Compound & Theory & Theoretical widest gap near the Fermi level [eV] & Theoretical gap between filled and empty levels [eV] & experiment \\
\hline
wolframite nickel tungstate & DFT (PBEsol) & 0.313 & 0.313 & band gap = 2.97 eV (wolframite) \\